First-principles data

amorphous HfO2 with 6.7 OH per nm², reaction C5H9O2* + H2O → tBuCOOH + OH* at a full inhibitor layer of pivalic acid (bound by tBuCOOH + OH* → C5H9O2* + H2O; 3.3 per nm²), 1.19 nm² cell, gas at 10 Pa by transition-state theory on ωB97M-V//r2SCAN+rVV10 (remark: r2SCAN+rVV10 missed its lab check on layers' densities and losses; a higher saddle may lie on the way; includes a rearrangement of the surface; one patch of a glass that a learned potential made) -> log10 of the net rate per site in s⁻¹, ignoring competing reactions (150 °C) -4.5, log10 of the net rate per site in s⁻¹, ignoring competing reactions (250 °C) -3.2, log10 of the net rate per site in s⁻¹, ignoring competing reactions (350 °C) -2.6, log10 of the net rate per site in s⁻¹, ignoring competing reactions (450 °C) -2.1
dried amorphous SiO2 with 1.4 × 10¹⁴ free OH/cm² and strained, exposed surface Si, reaction Ru(EtCp)2 → RuC14H17* + H* (Ru(EtCp)2 = bis(ethylcyclopentadienyl)ruthenium) at a full inhibitor layer of butanethiol (bound by BuSH → C4H9S* + H*; 0.7 per nm²), 1.45 nm² supercell, gas pressure 10 Pa by transition-state theory on rev-vdW-DF2//r2SCAN+rVV10 (remark: not checked against measurements; from a constrained structure, not a true saddle; one patch of a glass that a learned potential made; the product can fall back, so it assumes a further step that takes 1 s; the slab has a lower form; with estimated vibrations) -> log10 of the net rate per site in s⁻¹, ignoring competing reactions (150 °C) -19.1, log10 of the net rate per site in s⁻¹, ignoring competing reactions (250 °C) -18.6, log10 of the net rate per site in s⁻¹, ignoring competing reactions (350 °C) -18.2
bare Ru(0001), reaction Ru(tmm)(CO)3 → C7H5O3Ru* + H* (by C-H scission; Ru(tmm)(CO)3 = tricarbonyl(trimethylenemethane)ruthenium) at a full inhibitor layer of imidazole (bound by imidazole → C3H3N2* + ½ H2; 4.4 per nm²), less one molecule per cell,, 1.57 nm² cell, gas at 10 Pa by transition-state theory on optB88-vdW//r2SCAN+rVV10 (remark: not checked against measurements; assumes that the H is carried off; the top may be a constrained point on the way into the layer; with estimated vibrations) -> log10 of the net rate per site in s⁻¹, ignoring competing reactions (150 °C) -0.5, log10 of the net rate per site in s⁻¹, ignoring competing reactions (250 °C) -0.7, log10 of the net rate per site in s⁻¹, ignoring competing reactions (350 °C) -0.7
clean TiN(100), reaction Mo(CO)6 → Mo(CO)5* + CO* at a full inhibitor layer of 1,2,4-triazole (bound by triazole → C2H2N3* + ½ H2; 5.6 per nm²), 1.78 nm² supercell, gas pressure 10 Pa by transition-state theory on optB88-vdW//r2SCAN+rVV10 (remark: not checked against measurements; from a constrained structure, not a true saddle; its electronic state is in doubt; the final products' energy is unknown; with estimated vibrations) -> log10 of the net rate per site in s⁻¹, ignoring competing reactions (150 °C) -47.2, log10 of the net rate per site in s⁻¹, ignoring competing reactions (250 °C) -38.6, log10 of the net rate per site in s⁻¹, ignoring competing reactions (350 °C) -32.7